Calculated properties

Within DFT-r2SCAN, a Sn-on-Pb substitution (SnPb) in orthorhombic perovskite lead zirconium oxide (Pbam, #55) (4g Wyckoff position, first coordination shell of 4 oxygen atoms at an average distance of 2.50 Å) is found to have a r<sub>min</sub>(Sn–O), charge state q = -4 of 2.40 Å and a magnitude of the Sn displacement from its lattice site for defect charge -4 of 0.77 Å.